AlCoTi in Cmcm, (001) surface, 10.0 Å thick film
functional: DFT-HSE06
work function: 4.1 eV

Co3RbO6 in C2/m, (010) surface, 16.8 Å thick film
functional: DFT-r2SCAN
density of states within about 0.2 eV of the Fermi level: 0.346 states/eV per atom
spin polarisation near the Fermi level: -98.75 %
largest spin moment on one atom: 2.051 μB

Ta3Mo5 in I4mm, (100) surface, 6.7 Å film
functional: r²SCAN+SOC
work function: 4.7 eV

Cu2RhFe in I-4m2, (100) surface, 3.7 Å thick film
functional: HSEsol
remark: doubtful
spin polarisation near the Fermi level: -3.56 %